Calculated properties

Calculations on LuCuO2 [R-3m] ((10-10)-plane biaxial strain: +2%, cell clamped out of plane) with BLYP yield an E_strain of 10.64 meV atom⁻¹ and a ⟨σ∥⟩ (tension positive) of 5.356 GPa.
With HSE, we obtain for YZrZnCd [I4/mmm] a mean atomic volume of 22.3 Å3/atom.
Calculations on Mg3HgSe2Te2 [P3m1] with HSE12 yield a calculated minimum direct energy gap of 1.720 eV and a mh* (harmonic average over directions) of 0.301 m_0.
With GW (G₀W₀@r²SCAN), we obtain for CdIn4P4Se [R3m] (+3.6% shear strain between [1-100] and [11-20]) a calculated E_gap of 1.10 eV.
With GGA-PBEsol, we obtain for CsRbSn2Br6 [R32] a formation energy from the elements of -1.34 eV atom⁻¹.
Calculations on TaAu [P4/nmm] (-2.4% uniaxial strain along [100]) with SCAN yield a D(E) averaged from about 0.2 eV below to about 0.2 eV above EF of 0.756 states/eV per atom and a ⟨vF⟩ of 5.136 10⁵ m/s.
Calculations on Ca4Sn2TeSe5 [C2/m] with GGA-PBEsol yield a mean atomic volume of 26.9 Å3/atom.
Calculations on NaO2F2 [C2/m] with DFT-LDA yield a formation energy from the elements of -1.41 eV atom⁻¹.
Calculations on Mg4STe3 [Pmn21] with TPSSh yield a calculated E_gap of 3.26 eV.
Calculations on LiNbO2 [P63/mmc] (+2.4% biaxial strain in the (11-20) plane, other dimensions held) with r²SCAN yield a calculated E_gap of 1.63 eV.
With r²SCAN-L, we obtain for ZnPt2Si2 [C2/m] a D(E) averaged from about 0.4 eV below to about 0.4 eV above EF of 0.276 states/eV per atom.
Calculations on Ru2Ir2Co [Immm] with GGA-PBEsol yield a D(E) averaged from about 0.2 eV below to about 0.2 eV above EF of 1.049 states/eV per atom, a spin polarization P close to the Fermi level of 0.90 %, a Voigt–Reuss–Hill shear modulus of 209.5 GPa, a modulus of elasticity (Hill average) of 521.1 GPa, a maximum spin magnetic moment on a single atom of 0.648 μB and a polycrystalline Poisson's ratio ν (Hill average) of 0.244.